[PET-OMat-S (machine-learned potential)] TiTaGe2 [Amm2] (remark: doubtful): lowest optical phonon at the zone centre (negative if imaginary) = 103.0 cm⁻¹
[DFT (PBEsol)] ordered PbS0.8Se0.2 [R-3m]: lowest optical phonon at the zone centre (negative if imaginary) = 33.45 cm⁻¹
[PBE+D3(BJ)] CdTiCl6 [C2]: lowest optical phonon at the zone centre (negative if imaginary) = 25.82 cm⁻¹
[DFT (LDA)] ScAlSe3 [P3m1]: lowest optical phonon at the zone centre (negative if imaginary) = 43.43 cm⁻¹